Calculated properties

Compound  Symmetry  Functional  Plasma energy [eV]  r.m.s. Fermi speed [×10⁵ m/s]  Resistivity–mean free path product (ρλ) [×10⁻¹⁶ Ω m²]  ωp,min [eV]  Largest principal plasma frequency [eV]  Resistivity–mean free path product along the best axis [×10⁻¹⁶ Ω m²]
Ba2HfNbN4  P4mm  r²SCAN  2.65  3.02  23.3  2.21  2.84  20.8